PBE+D4 predicts that a neutral oxygen vacancy in B1 barium oxide (barium-rich, 32 atoms/cell) (remark: doubtful: it includes the strain energy of another functional's geometry) has a formation energy E_f of 0.69 eV.
r2SCAN+D3(BJ)-ATM predicts that a neutral magnesium vacancy in CdMgTe2 (P3m1) (36-atom simulation cell, with respect to the elemental phases) (remark: doubtful: it includes the strain energy of another functional's geometry) has a formation energy E_f of 4.27 eV.
r2SCAN gives a neutral interstitial oxygen atom in ZnSnAsP (Cc) (32-atom simulation cell, with respect to the elemental phases) a formation energy E_f of -1.43 eV.
PBEsol predicts that a neutral potassium vacancy in potassium tetrachloropalladate(II) (P4/mmm) (in-plane strain: +0.75% biaxial, plane: (001), cell size: 28 atoms, μi = μi(pure element)) has a formation energy E_f of 4.50 eV.
MACE-MPA-0 (machine-learned potential) predicts that a neutral interstitial lithium atom in calcium oxide (I4/mmm) (+3% biaxial (001) strain, 32-atom supercell, O-rich conditions) has a formation energy E_f of 0.77 eV.
r2SCAN predicts that a neutral interstitial fluorine atom in hafnium ditelluride (P-3m1) (hafnium-rich, 27 atoms/cell) (remark: doubtful: it includes the strain energy of another functional's geometry) has a formation energy E_f of -2.13 eV.
PBE gives a neutral C vacancy (next to 3 Ta and 3 Zr) in ZrTa2C3 (P-3m1) (24-atom cell, from the pure elements) a formation energy E_f of 1.06 eV.
PBEsol gives a neutral aluminum antisite on the phosphorus site (next to 1 Ga and 3 In) in In4GaAlP6 (Pm) (24-atom simulation cell, with respect to the elemental phases) (remark: doubtful: it includes the strain energy of another functional's geometry) a formation energy E_f of 2.25 eV.
PBE gives a neutral aluminum vacancy (site 3 of 5) in Ti2NbAl5 (Pmm2) (-3% equibiaxial strain parallel to (100) ({100} of the underlying tetragonal lattice), 32-atom simulation cell, pure elements as reservoirs) a formation energy E_f of 1.59 eV.
PBEsol gives a neutral antimony vacancy (next to 1 Al and 3 Ga) in GaAlSb2 (R3m) (28-atom simulation cell, with respect to the elemental phases) (remark: doubtful) a formation energy E_f of 2.94 eV.
r2SCAN gives a neutral Zr vacancy in D019 ZrNi3 (P63/mmc) (24-atom cell, Ni-rich) a formation energy E_f of 3.48 eV.
PET-OMAD-S (machine-learned potential) gives a neutral phosphorus antisite on the indium site in In4P3N (P-43m) (32-atom simulation cell, with respect to the elemental phases) a formation energy E_f of 1.32 eV.
PBE gives a neutral nickel interstitial in ilmenite nickel titanate (40-atom simulation cell, with respect to the elemental phases) (remark: doubtful) a formation energy E_f of 2.60 eV.
PBE predicts that a neutral germanium vacancy (site 6 of 6) in Ge3Si (P3m1) (germanium-rich, 32 atoms/cell) (remark: doubtful) has a formation energy E_f of 2.26 eV.
RPBE predicts that a neutral tungsten vacancy in TaWSi4 (Cmmm) (36-atom simulation cell, with respect to the elemental phases) (remark: doubtful: it includes the strain energy of another functional's geometry) has a formation energy E_f of 4.20 eV.
r2SCAN+rVV10 gives a neutral Cl-on-Pt antisite in Cs2PtCl3F3 (Fmm2) (36-atom cell, from the pure elements) (remark: doubtful: it includes the strain energy of another functional's geometry) a formation energy E_f of 5.63 eV.
MACE-MPA-0 (machine-learned potential) predicts that a neutral cobalt antisite on the niobium site in NbCo2Al (P4/mmm) (32-atom simulation cell, with respect to the elemental phases) has a formation energy E_f of 0.61 eV.
PET-MAD-S 1.6 (machine-learned potential) predicts that a neutral niobium vacancy in delta′-niobium nitride (nitrogen-rich, 36 atoms/cell) has a formation energy E_f of -0.86 eV.
r2SCAN predicts that a neutral Hf vacancy (8-fold site) in Hf3TiO8 (I-42m) (24-atom cell, from the pure elements) (remark: doubtful: it includes the strain energy of another functional's geometry) has a formation energy E_f of 17.63 eV.
PBE predicts that a neutral silicon vacancy (site 2 of 2) in GeSi2N4 (P21/m) (28-atom simulation cell, with respect to the elemental phases) has a formation energy E_f of 11.18 eV.
PBEsol predicts that a neutral thorium vacancy in ThSc3As4 (Pm-3m) (32-atom simulation cell, with respect to the elemental phases) has a formation energy E_f of 4.05 eV.
r2SCAN predicts that a neutral phosphorus vacancy (next to 4 In) in AlIn5P2As3Sb (P1) (36-atom simulation cell, with respect to the elemental phases) (remark: doubtful) has a formation energy E_f of 2.57 eV.
BLYP predicts that a neutral O vacancy in layered LiCoO2 (R-3m) (28-atom cell, from the pure elements) has a formation energy E_f of 3.33 eV.
PBEsol predicts that a neutral Mo-on-W antisite in W2Mo (P-3m1) (27-atom cell, Mo-rich) has a formation energy E_f of -0.01 eV.
PW91 gives a neutral germanium vacancy in LaMn2Ge2 (I4/mmm) (25-atom simulation cell, with respect to the elemental phases) (remark: doubtful: it includes the strain energy of another functional's geometry) a formation energy E_f of 3.00 eV.
rev-vdW-DF2 predicts that a neutral carbon vacancy in rock-salt niobium carbide (niobium-rich, 32 atoms/cell) (remark: doubtful: it includes the strain energy of another functional's geometry) has a formation energy E_f of -0.93 eV.
SevenNet-0 (machine-learned potential) predicts that a neutral silicon vacancy (next to 4 Ge, 1 Si and 5 W) in WGeSi (Pm) (24-atom simulation cell, with respect to the elemental phases) has a formation energy E_f of 0.74 eV.
revTPSS predicts that a neutral platinum vacancy (4-fold site) in NaPt2Se3 (P63mc) (24-atom simulation cell, with respect to the elemental phases) (remark: doubtful: it includes the strain energy of another functional's geometry) has a formation energy E_f of 1.40 eV.
MACE-MPA-0+D3(BJ) (machine-learned potential) gives a neutral tellurium vacancy (3-fold site) in Sb2SeTe2 (R3m) (35-atom simulation cell, with respect to the elemental phases) a formation energy E_f of 1.31 eV.
PBE gives a neutral nitrogen vacancy in HfZrCN (P4/mmm) (32-atom simulation cell, with respect to the elemental phases) a formation energy E_f of 3.55 eV.
PBE+D3(BJ) predicts that a neutral sulfur interstitial in ZrMoS3Te (P3m1) (24-atom simulation cell, with respect to the elemental phases) has a formation energy E_f of 0.57 eV.
PBE predicts that a neutral nitrogen vacancy (site 4 of 4) in Zn2SnGeN4 (Pc) (32-atom simulation cell, with respect to the elemental phases) has a formation energy E_f of 1.85 eV.